Simulation summary

Calculations on the V5RhPt4(110) surface in P4/mmm, No. 123 (7.6 Å film) with hybrid DFT (HSE06) yield a density of states N(E) averaged over approximately EF ± 0.2 eV of 0.846 states/eV per atom.
With vdW-DF-cx+SOC, we obtain for L12 CoPt3 a density of states N(E) averaged over approximately EF ± 0.2 eV of 1.463 states/eV per atom, a highest spin magnetic moment among all atomic sites of 1.877 Bohr magnetons and a maximum absolute m_orb over all atomic sites of 0.065 Bohr magnetons. Experimentally, CoPt3 (Pm-3m) has an ordered moment of 1.64 μB (Cu3Au type, for Co, atomically ordered).
Calculations on the (100) surface of MgIrGe in P4/nmm (8.2 Å film) with HSE12 yield a density of states N(E) averaged over approximately EF ± 0.2 eV of 0.244 states/eV per atom.
Calculations on the FeCoPt2(010) surface in Cm, No. 8 (6.7 Å film) with vdW-DF-cx yield a density of states N(E) averaged over approximately EF ± 0.2 eV of 1.020 states/eV per atom, a spin polarization near the Fermi level of -53.55 % and a highest spin magnetic moment among all atomic sites of 3.178 Bohr magnetons.